| Crystal | Space group | System | Theory | Unit-cell parameter a [Å] | Lattice parameter c [Å] | Average distance from the dopant site to its 15 nearest neighbors [Å] | Relative change in volume per atom [%] |
|---|---|---|---|---|---|---|---|
| Ta2Co | I4/mcm | Bi substituting for Ta, 1 in 16 | r2SCAN meta-GGA | 6.115 | 4.988 | 3.041 | 1.622 |